Calculated properties

compound; theory; conduction band step from SnSe2 to MgPSe3 [eV]
1L-MgPSe3/1L-tin diselenide; r2SCAN+rVV10 with HSE06 band edges; 1.469